Computed values

- orthorhombic TiFe4Ga3 [Pmmm]: r²SCAN σ_abs/V for a small spherical nanoparticle in water at λ = 400–700 nm 17 μm²/μm³, σ_abs/V for a small spherical nanoparticle in water at λ = 700–1350 nm 4.5 μm²/μm³
- orthorhombic Pd2Cu3Au3 [Immm]: r²SCAN σ_abs/V for a small spherical nanoparticle in water at λ = 400–700 nm 22 μm²/μm³, σ_abs/V for a small spherical nanoparticle in water at λ = 700–1350 nm 4.3 μm²/μm³
- orthorhombic MoIrP [Pnma]: r²SCAN σ_abs/V for a small spherical nanoparticle in water at λ = 400–700 nm 9.1 μm²/μm³, σ_abs/V for a small spherical nanoparticle in water at λ = 700–1350 nm 2.1 μm²/μm³
- orthorhombic Ca5Pd6In [Immm]: r²SCAN σ_abs/V for a small spherical nanoparticle in water at λ = 400–700 nm 38 μm²/μm³, σ_abs/V for a small spherical nanoparticle in water at λ = 700–1350 nm 4.2 μm²/μm³
- monoclinic TiV2Mo6 [C2/m]: r²SCAN σ_abs/V for a small spherical nanoparticle in water at λ = 400–700 nm 10 μm²/μm³, σ_abs/V for a small spherical nanoparticle in water at λ = 700–1350 nm 3.5 μm²/μm³
- tetragonal Ti2GaAl2 [P4/m]: r²SCAN σ_abs/V for a small spherical nanoparticle in water at λ = 400–700 nm 15 μm²/μm³, σ_abs/V for a small spherical nanoparticle in water at λ = 700–1350 nm 5.2 μm²/μm³
- orthorhombic PdTe2 (palladium ditelluride) [Pnnm]: r2SCAN+rVV10 σ_abs/V for a small spherical nanoparticle in water at λ = 400–700 nm 23 μm²/μm³, σ_abs/V for a small spherical nanoparticle in water at λ = 700–1350 nm 6.3 μm²/μm³
- SrCa2InO [P4/mmm]: r2SCAN+rVV10 σ_abs/V for a small spherical nanoparticle in water at λ = 400–700 nm 16 μm²/μm³, σ_abs/V for a small spherical nanoparticle in water at λ = 700–1350 nm 15 μm²/μm³
- orthorhombic Ta2Mn [Cmcm]: r²SCAN σ_abs/V for a small spherical nanoparticle in water at λ = 400–700 nm 9.0 μm²/μm³, σ_abs/V for a small spherical nanoparticle in water at λ = 700–1350 nm 3.3 μm²/μm³
- tetragonal BaCuBiSb [P4/nmm]: r2SCAN+rVV10 σ_abs/V for a small spherical nanoparticle in water at λ = 400–700 nm 23 μm²/μm³, σ_abs/V for a small spherical nanoparticle in water at λ = 700–1350 nm 3.9 μm²/μm³
- tetragonal YPd15In4 [P4/mmm]: r²SCAN σ_abs/V for a small spherical nanoparticle in water at λ = 400–700 nm 16 μm²/μm³, σ_abs/V for a small spherical nanoparticle in water at λ = 700–1350 nm 5.2 μm²/μm³
- WPt6Au [P4/mmm]: r²SCAN σ_abs/V for a small spherical nanoparticle in water at λ = 400–700 nm 8.8 μm²/μm³, σ_abs/V for a small spherical nanoparticle in water at λ = 700–1350 nm 2.2 μm²/μm³